DFT results

| Crystal | Space group | Case | Theory | Remark | Result |
|---|---|---|---|---|---|
| TaNbO5 | Cc, #9 | Re at the Ta position, 1/4 substitution | AK13 | doubtful | calculated maximum gap around the Fermi energy 1.350 eV |
| B11 TiAu | P4/nmm, #129 | - | optB88-vdW | - | N(E) within ~0.4 eV of EF 0.601 states/eV per atom |
| La2AgCu | Pmc21 | (110) surface, 7.3 Å film | DFT (PBEsol) | - | surface formation energy 1.11 J m⁻² |
| Rh2InSn | I4/mmm, #139 | (100) facet, t_film = 8.7 Å | DFT (PBEsol) | - | surface formation energy 1.07 J m⁻² |
| V5Cr3 | P4/mmm, #123 | (110) facet, t_film = 8.2 Å | HSE12s | doubtful: it includes the strain energy of another functional's geometry | surface formation energy 3.00 J m⁻² |
| AgFeO2 | - | thin (001)-oriented layer, thickness ≈ 10 Å, indices referred to the ordered cell, Cu substituted for the outermost Ag | r2SCAN meta-GGA | - | N(E) within ~0.2 eV of EF 0.383 states/eV per atom; spin polarization ratio near the Fermi energy 27.03 %; highest spin magnetic moment among all atomic sites 3.870 μ_B |
| BaSrMgS2I2 | I4mm, #107 | - | DFT (PBEsol) | - | formation energy -1.87 eV per atom |
| NaBaSr3Ta3O12 | R-3m, #166 | - | r2SCAN meta-GGA | - | electron effective mass m* 0.81 mₑ |